Calculated properties

Within r²SCAN+rVV10, 2H-WSe2 (P63/mmc) with As on 1.56% of the Se sites (5.0×10²⁰ cm⁻³) (bulk layered crystal, periodic array of neutral dopants, at the undoped r2SCAN+rVV10 lattice) (remark: not checked against measurements; rough, as the carriers share unlike valleys) is found to have a mean lattice strain Δa/a on cell relaxation of -0.106 %, a stress-free strain along c of -0.556 %, a linear strain transverse to c on releasing the cell constraint of 0.119 %, a fractional lattice constant change divided by dopant number density of -2.11 Å^3 and a calculated band gap change due to dopant-induced lattice strain alone of -0.028 eV.

Si-doped GaAs (F-43m, 6.25% of Ga sites substituted, 1.4×10²¹ cm⁻³) (periodic array of neutral dopants, at the undoped r2SCAN lattice) was studied in r²SCAN (remark: rough, as the carriers share unlike valleys), where its mean lattice strain Δa/a on cell relaxation equals 0.179 % and its fractional lattice constant change divided by dopant number density equals 1.30 Å^3.

Within r²SCAN, Tl-doped SiGe (F-43m, 6.25% of Si sites substituted, 1.5×10²¹ cm⁻³) (ordered alloy, periodic array of neutral dopants, at the undoped r2SCAN lattice) (remark: not checked against measurements) is found to have a mean lattice strain Δa/a on cell relaxation of 0.654 %, a fractional lattice constant change divided by dopant number density of 4.46 Å^3 and a calculated band gap change due to dopant-induced lattice strain alone of 0.030 eV.

Within r²SCAN, R3m InGaZnO4 with 25% of the Ga atoms replaced by Ta (3.1×10²¹ cm⁻³) (crystal with Ga and Zn in separate layers, periodic array of neutral dopants, at the undoped r2SCAN lattice) (remark: not checked against measurements) is found to have a mean lattice strain Δa/a on cell relaxation of 1.492 %, a stress-free strain along c of 1.132 %, a linear strain transverse to c on releasing the cell constraint of 1.673 %, a fractional lattice constant change divided by dopant number density of 4.87 Å^3 and a calculated band gap change due to dopant-induced lattice strain alone of -0.164 eV.

Within r²SCAN, 4H-SiC (P63mc) with a substitutional In concentration of 1.0×10²¹/cm³ (2.08% of C lattice sites) (periodic array of neutral dopants, site beside 4 Si (hexagonal), at the undoped r2SCAN lattice, site symmetry 3m) (remark: not checked against measurements; another form is close in energy, and other methods may prefer it) is found to have a mean lattice strain Δa/a on cell relaxation of 0.765 %, a stress-free strain along c of 0.905 %, a linear strain transverse to c on releasing the cell constraint of 0.695 %, a fractional lattice constant change divided by dopant number density of 7.59 Å^3 and a calculated band gap change due to dopant-induced lattice strain alone of -0.009 eV.

InAs (F-43m) with Te on 3.7% of the As sites (6.6×10²⁰ cm⁻³) (periodic array of neutral dopants, at the undoped r2SCAN+rVV10 lattice) was studied in r²SCAN (remark: not checked against measurements; rough, as the carriers share unlike valleys), where its mean lattice strain Δa/a on cell relaxation equals 0.511 %, its fractional lattice constant change divided by dopant number density equals 7.76 Å^3 and its calculated band gap change due to dopant-induced lattice strain alone equals -0.084 eV.

N-doped SiGe (F-43m, 6.25% of Ge sites substituted, 1.5×10²¹ cm⁻³) (ordered alloy, periodic array of neutral dopants, at the undoped r2SCAN lattice, site symmetry 3m) was studied in r²SCAN (remark: not checked against measurements; another form is close in energy, and other methods may prefer it), where its mean lattice strain Δa/a on cell relaxation equals -0.965 %, its fractional lattice constant change divided by dopant number density equals -6.59 Å^3 and its calculated band gap change due to dopant-induced lattice strain alone equals -0.045 eV.

Within r²SCAN, Si3Ge (P-4m2 phase) in which phosphorus substitutes for 6.25% of the germanium (7.5×10²⁰ P atoms per cubic centimeter) (ordered alloy, periodic array of neutral dopants, at the undoped r2SCAN lattice) (remark: not checked against measurements; rough, as the carriers share unlike valleys) is found to have a mean lattice strain Δa/a on cell relaxation of -0.200 %, a stress-free strain along c of -0.137 %, a linear strain transverse to c on releasing the cell constraint of -0.232 %, a fractional lattice constant change divided by dopant number density of -2.65 Å^3 and a calculated band gap change due to dopant-induced lattice strain alone of -0.018 eV.

InGaZnO4 (R3m) with Tl on 25% of the In sites (3.1×10²¹ cm⁻³) (crystal with Ga and Zn in separate layers, periodic array of neutral dopants, at the undoped r2SCAN lattice) was studied in r²SCAN (remark: not checked against measurements), where its mean lattice strain Δa/a on cell relaxation equals 0.394 %, its stress-free strain along c equals 0.149 %, its linear strain transverse to c on releasing the cell constraint equals 0.516 %, its fractional lattice constant change divided by dopant number density equals 1.28 Å^3 and its calculated band gap change due to dopant-induced lattice strain alone equals -0.039 eV.

Ge (Fd-3m) doped with 0.781 at.% substitutional Sb (3.4×10²⁰ cm⁻³) (periodic array of neutral dopants, at the undoped r2SCAN lattice) was studied in r²SCAN (remark: rough, as the carriers share unlike valleys), where its mean lattice strain Δa/a on cell relaxation equals 0.222 % and its fractional lattice constant change divided by dopant number density equals 6.49 Å^3.

GaN (P63mc) with Si on 2.08% of the Ga sites (9.2×10²⁰ cm⁻³) (periodic array of neutral dopants, at the undoped r2SCAN lattice) was studied in r²SCAN (remark: not checked against measurements), where its mean lattice strain Δa/a on cell relaxation equals 0.000 %, its stress-free strain along c equals 0.075 %, its linear strain transverse to c on releasing the cell constraint equals -0.038 %, its fractional lattice constant change divided by dopant number density equals 0.00 Å^3 and its calculated band gap change due to dopant-induced lattice strain alone equals -0.004 eV.

Within r²SCAN, Te-doped GaAs (F-43m, 6.25% of As sites substituted, 1.4×10²¹ cm⁻³) (periodic array of neutral dopants, at the undoped r2SCAN lattice) (remark: rough, as the carriers share unlike valleys) is found to have a mean lattice strain Δa/a on cell relaxation of 0.873 % and a fractional lattice constant change divided by dopant number density of 6.36 Å^3.